First-principles data

* BaMg2AuIn (I4mm): DFT (r2SCAN) nearest neighbours (Mg–Au) 2.80 Å, nearest neighbours (Au–In) 2.88 Å, nearest neighbours (Ba–In) 3.61 Å
* Pu2HCl8 (P-1): r2SCAN+rVV10 nearest neighbours (H–Cl) 1.55 Å, nearest neighbours (Pu–Cl) 2.69 Å
* K14ZnGe16 (Pmn21): DFT (r2SCAN) nearest neighbours (Ge–Ge) 2.48 Å, nearest neighbours (Zn–Ge) 2.56 Å, nearest neighbours (K–Ge) 3.30 Å, nearest neighbours (K–Zn) 3.31 Å
* LaAgGa (P-6m2): DFT (r2SCAN) nearest neighbours (Ag–Ga) 2.73 Å, nearest neighbours (La–Ga) 3.18 Å, nearest neighbours (La–Ag) 3.28 Å
* V4W3Cr2 (C2/m): DFT (r2SCAN) nearest neighbours (V–Cr) 2.54 Å, nearest neighbours (W–Cr) 2.58 Å, nearest neighbours (V–W) 2.62 Å
* SrMg6Ag6 (Immm): DFT (r2SCAN) nearest neighbours (Ag–Ag) 2.79 Å, nearest neighbours (Mg–Ag) 2.83 Å, nearest neighbours (Mg–Mg) 2.95 Å, nearest neighbours (Sr–Mg) 3.35 Å
* Zr3VTe8 (C2/m): r2SCAN+rVV10 nearest neighbours (V–Te) 2.80 Å, nearest neighbours (Zr–Te) 2.89 Å
* ZnInAlTeSe3 (P1): r2SCAN+rVV10 nearest neighbours (Al–Se) 2.40 Å, nearest neighbours (Zn–Se) 2.47 Å, nearest neighbours (In–Se) 2.60 Å, nearest neighbours (Al–Te) 2.62 Å
* K2Zn2BiSb (P-6m2): r2SCAN+rVV10 nearest neighbours (Zn–Bi) 2.64 Å, nearest neighbours (Zn–Sb) 2.64 Å, nearest neighbours (K–Zn) 3.69 Å
* Ba2NiPt3Sb4 (P-4m2): DFT (r2SCAN) nearest neighbours (Ni–Sb) 2.69 Å, nearest neighbours (Pt–Sb) 2.69 Å, nearest neighbours (Ba–Ni) 3.50 Å
* Li2In2Te3S (C2): r2SCAN+rVV10 nearest neighbours (Li–S) 2.41 Å, nearest neighbours (In–S) 2.51 Å, nearest neighbours (Li–Te) 2.75 Å
* Li2PbPuS4 (P2/m): DFT (r2SCAN) nearest neighbours (Pu–S) 2.65 Å, nearest neighbours (Li–S) 2.68 Å, nearest neighbours (Pb–S) 2.90 Å
* PdAgAu14 (Amm2): DFT (r2SCAN) nearest neighbours (Au–Au) 2.87 Å, nearest neighbours (Pd–Au) 2.87 Å, nearest neighbours (Ag–Au) 2.88 Å
* NiInNbSe3 (P21/m): DFT (r2SCAN) nearest neighbours (Ni–Se) 2.36 Å, nearest neighbours (Nb–Se) 2.51 Å, nearest neighbours (In–Se) 3.00 Å
* BaYAgS3 (P21/m): r2SCAN+rVV10 nearest neighbours (Ag–S) 2.52 Å, nearest neighbours (Y–S) 2.74 Å, nearest neighbours (Ba–S) 3.16 Å
* Rb3Pr2PmS6 (C2/m): r2SCAN+rVV10 nearest neighbours (Pm–S) 2.85 Å, nearest neighbours (Pr–S) 2.88 Å, nearest neighbours (Rb–S) 3.32 Å